DFT results

According to optB88-vdW, InMgPt2 (No. 139) has a density of electronic states g(E) within roughly 0.2 eV on either side of the Fermi level of 0.363 states/eV per atom, a mean Fermi velocity ⟨v_F⟩ of 7.525 10⁵ m/s, a G_Hill of 49.62 GPa, a Hill-averaged Young's modulus of 133.7 GPa, a C11 of 198.2 GPa and a C12 of 98.55 GPa.
At the BLYP level, Ge4Si (No. 139) shows a density of electronic states g(E) within roughly 0.2 eV on either side of the Fermi level of 0.392 states/eV per atom.
According to DFT (LDA), alpha-ThSi2-type lanthanum digermanide (No. 141) ([001] axis strained uniaxially by +0.5%) has a density of electronic states g(E) within roughly 0.2 eV on either side of the Fermi level of 0.395 states/eV per atom.
At the r²SCAN+D3(BJ) level, TeV2 (No. 129) (lattice parameters set to Ta2Te values) shows a density of electronic states g(E) within roughly 0.2 eV on either side of the Fermi level of 0.785 states/eV per atom.
At the DFT (r2SCAN) level, N2Zr3 (No. 160) shows a density of electronic states g(E) within roughly 0.2 eV on either side of the Fermi level of 0.704 states/eV per atom, an intraband plasma frequency ω_p (isotropic average) of 3.043 eV, an intraband plasma frequency ω_p (E ∥ ab) of 2.986 eV, a c-axis unscreened plasma energy of 3.152 eV, a directionally averaged resistivity–mean free path product of 15.76 10⁻¹⁶ Ω m² and a basal-plane ρλ of 17.07 10⁻¹⁶ Ω m².
According to HSE06+D3(BJ), HfSeTe (No. 12) (at 2 GPa) has a density of electronic states g(E) within roughly 0.2 eV on either side of the Fermi level of 0.067 states/eV per atom.
At the PBEsol+SOC level, Mg3ZrIr4 (P4/mmm) (on the lattice of Mg3TaIr4) shows a density of electronic states g(E) within roughly 0.2 eV on either side of the Fermi level of 0.387 states/eV per atom.
At the DFT (PBEsol) level, MgTiRu2 (P4/mmm) shows a density of electronic states g(E) within roughly 0.2 eV on either side of the Fermi level of 0.946 states/eV per atom, a mean Fermi velocity ⟨v_F⟩ of 3.821 10⁵ m/s, a G_Hill of 77.48 GPa, a Hill-averaged Young's modulus of 200.8 GPa, a C11 of 294.3 GPa and a C12 of 122.9 GPa.
At the MS-B86bl level, Ni5Al (Cmmm) shows a density of electronic states g(E) within roughly 0.2 eV on either side of the Fermi level of 0.718 states/eV per atom, a spin polarization near the Fermi level of -44.97 % and a maximum site-projected spin moment of 0.485 Bohr magnetons.
At the BEEF-vdW level, CuGeY (No. 186) (lattice parameters set to YAuGe values) shows a density of electronic states g(E) within roughly 0.2 eV on either side of the Fermi level of 0.174 states/eV per atom.
According to DFT (LDA), In2KNaSi2 (No. 99) (remark: doubtful) has a density of electronic states g(E) within roughly 0.2 eV on either side of the Fermi level of 0.166 states/eV per atom.
At the PBEsol+SOC level, MoAs2 (molybdenum diarsenide) (No. 12) (C2/m symmetry prior to optimization) shows a density of electronic states g(E) within roughly 0.2 eV on either side of the Fermi level of 0.361 states/eV per atom.
At the DFT (PBEsol) level, CsCl-type rhodium aluminide shows a density of electronic states g(E) within roughly 0.2 eV on either side of the Fermi level of 0.293 states/eV per atom and a mean Fermi velocity ⟨v_F⟩ of 5.423 10⁵ m/s.
According to optB88-vdW, BaGa2GeIn (No. 44) has a density of electronic states g(E) within roughly 0.2 eV on either side of the Fermi level of 0.312 states/eV per atom.
According to SOGGA, GaMn (No. 198) (at 10 GPa) has a density of electronic states g(E) within roughly 0.2 eV on either side of the Fermi level of 0.807 states/eV per atom, a spin polarization near the Fermi level of -15.31 % and a maximum site-projected spin moment of 1.738 Bohr magnetons.
At the DFT (LDA) level, NiPSc2 (No. 38) shows a density of electronic states g(E) within roughly 0.2 eV on either side of the Fermi level of 0.735 states/eV per atom and a mean Fermi velocity ⟨v_F⟩ of 2.436 10⁵ m/s.
According to mBEEF, anti-ThCr2Si2-type BiLa2O2 has a density of electronic states g(E) within roughly 0.2 eV on either side of the Fermi level of 0.153 states/eV per atom.
According to optB88-vdW, SrAg5 (P6/mmm) (+3% biaxial strain in the (11-20) plane, other dimensions held) has a density of electronic states g(E) within roughly 0.2 eV on either side of the Fermi level of 0.403 states/eV per atom, a ΔE vs. the undeformed cell of 16.83 meV per atom and a mean in-plane normal stress in the tension-positive convention of 3.838 GPa.
According to WC, A15 niobium-tin has a density of electronic states g(E) within roughly 0.2 eV on either side of the Fermi level of 1.489 states/eV per atom.
According to WC, LaPdMnGe2 (I-4m2) has a density of electronic states g(E) within roughly 0.2 eV on either side of the Fermi level of 0.474 states/eV per atom, a spin polarization near the Fermi level of -1.43 % and a maximum site-projected spin moment of 3.468 Bohr magnetons.
At the DFT (PBEsol) level, Ta3W (P4/mmm) shows a density of electronic states g(E) within roughly 0.2 eV on either side of the Fermi level of 1.045 states/eV per atom, a mean Fermi velocity ⟨v_F⟩ of 5.879 10⁵ m/s, a G_Hill of 74.00 GPa, a Hill-averaged Young's modulus of 200.9 GPa, a C11 of 333.1 GPa and a C12 of 188.6 GPa.
At the DFT (LDA) level, AlCHf2 MAX phase (lattice parameters set to Hf2GaC values) shows a density of electronic states g(E) within roughly 0.2 eV on either side of the Fermi level of 0.305 states/eV per atom.
According to GAM, AlZn4 (No. 65) (lattice parameters set to Au4Al values) has a density of electronic states g(E) within roughly 0.2 eV on either side of the Fermi level of 0.308 states/eV per atom.
At the DFT (r2SCAN) level, TiNbNi2Zn2 (P-3m1) shows a density of electronic states g(E) within roughly 0.2 eV on either side of the Fermi level of 0.423 states/eV per atom, an intraband plasma frequency ω_p (isotropic average) of 4.320 eV, an intraband plasma frequency ω_p (E ∥ ab) of 3.368 eV, a c-axis unscreened plasma energy of 5.771 eV, a directionally averaged resistivity–mean free path product of 13.39 10⁻¹⁶ Ω m² and a basal-plane ρλ of 18.35 10⁻¹⁶ Ω m².